Calculated properties

Within r2SCAN+rVV10, triclinic Cu2O6TcZn in P-1 is found to have a largest atomic moment of 0.65 μB, a magnetisation of 0.10 T and a size of the spin polarisation at Fermi level of 100 %.
tetragonal CdMg4Te5 in I-4 was studied in r²SCAN, where its electronic permittivity by r2SCAN equals 5.37.
hexagonal GaGeYb in P63/mmc was studied in r²SCAN, where its volume equals 21.0 Å³ per atom.
orthorhombic Ge3O10Ti2 in Pmn21 was studied in r²SCAN, where its density equals 5.38 g/cm³, its energy above competing phases equals 11 meV/atom and its cohesive energy equals 5.70 eV/atom.
Within r2SCAN+U, Cu2Co9O11 in C2/m is found to have a volume of 9.8 Å³ per atom.
orthorhombic As2CsMnV in Cccm was studied in r2SCAN+rVV10, where its volume equals 25.9 Å³ per atom.
orthorhombic CrMgMn2N4 in Pmn21 was studied in r²SCAN, where its largest atomic moment equals 3.55 μB, its magnetisation equals 0.00 T and its lead of parallel spins over the best other order equals -75 meV per magnetic atom.
orthorhombic Au2GeNa2 in Fdd2 was studied in r²SCAN, where its volume equals 22.6 Å³ per atom.
RbTaS3 in Pnma was studied in r2SCAN+rVV10, where its volume equals 24.5 Å³ per atom.
monoclinic Cs4PdSn4 in C2/c was studied in GGA-PBE, where its magnetic moment equals 0.00 μB per atom.
PrAcI6 in P-6 was studied in r2SCAN+rVV10, where its volume equals 40.4 Å³ per atom.
CoHfF6 in R-3 was studied in r2SCAN+U, where its volume equals 14.8 Å³ per atom.
trigonal O6Os2Pb in P-31m was studied in r²SCAN, where its density equals 9.04 g/cm³, its energy above competing phases equals 22 meV/atom and its cohesive energy equals 5.18 eV/atom.
triclinic BCsO6Si2 in P1 was studied in r²SCAN, where its calculated least direct gap equals 6.24 eV.
trigonal Ba4Cu3O12Re in P3m1 was studied in r²SCAN, where its largest atomic moment equals 0.89 μB and its magnetisation equals 0.09 T.
Within r²SCAN, Ba2MgFeO6 in Fm-3m is found to have a formation energy of -2.28 eV per atom.
Within GGA-PBE, hexagonal RuSb3Zr5 in P63/mcm is found to have a volume of 21.4 Å³ per atom.
rock-salt rubidium bromide was studied in r2SCAN+rVV10, where its calculated least direct gap equals 4.86 eV. Experiment gives RbBr (Fm-3m) a band gap of 7.2 eV (rock salt, mostly low-temperature values).
monoclinic I4Ir2Te in Cm was studied in r2SCAN+D3, where its density equals 7.81 g/cm³ and its energy above competing phases equals 37 meV/atom.
Within r²SCAN, orthorhombic PbPdRh in Pnma is found to have a volume of 17.3 Å³ per atom.
Within r²SCAN, rhombohedral Cu4KSb2 in R-3m is found to have a magnetic moment of 0.00 μB per atom.
Within r2SCANh, rhombohedral Ba2CaO6Po in R-3 is found to have a calculated least direct gap of 3.38 eV, a calculated band gap with spin-orbit coupling of 3.34 eV, a density of 6.56 g/cm³ and an energy above competing phases of -79 meV/atom.
Within r²SCAN, trigonal Ca3O8Si2Sr in P-3m1 is found to have a density of 3.20 g/cm³ and a cohesive energy of 6.12 eV/atom.
rhombohedral cadmium diiodide in R-3m was studied in r2SCAN with spin-orbit coupling, where its spin splitting at the valence edge in r2SCAN equals 0.000 meV, its Rashba coefficient of the valence edge in r2SCAN equals 0.00 eV Å, its spin splitting at the conduction edge in r2SCAN equals 0.000 meV, its Rashba coefficient of the conduction edge in r2SCAN equals 0.00 eV Å and its valley splitting of the valence edge in r2SCAN equals 0.000 meV.
Within GGA-PBE, tetragonal Be5CN2 in I-4m2 is found to have a magnetic moment of 0.00 μB per atom.
Within r2SCAN+U, Mg2(PO4)F in I41/amd is found to have a volume of 11.0 Å³ per atom.
Eu2TiWO6 in Fm-3m was studied in r²SCAN, where its formation energy equals -3.01 eV per atom.
hexagonal dirubidium selenide in P63mc was studied in GGA-PBE, where its magnetic moment equals 0.00 μB per atom.
orthorhombic FeK2Se2 in Ibam was studied in r2SCAN+rVV10, where its bulk modulus equals 28 GPa.
Within r2SCAN+rVV10, hexagonal Ag5Ba in P6/mmm is found to have a density of 8.46 g/cm³, an energy above competing phases of -10 meV/atom, a cohesive energy of 3.16 eV/atom and a states at Fermi level of 0.57 per eV per atom.
Within r²SCAN, tetragonal Fe3NNa in P4mm is found to have a density of 5.59 g/cm³, an energy above competing phases of 409 meV/atom, a cohesive energy of 3.69 eV/atom and a states at Fermi level of 0.49 per eV per atom.
Within GGA-PBE, SnO in I41/a is found to have a density of 5.05 g/cm³, an energy above competing phases of 8 meV/atom and a cohesive energy of 4.40 eV/atom. Measurements on SnO (P4/nmm) find a cohesive energy of 837.1 kJ/mol, or 4.338 eV per atom (atomisation enthalpy at 298 K). Measurements on SnO (tetragonal, P4/nmm) find a density of 6.446 g/cm³.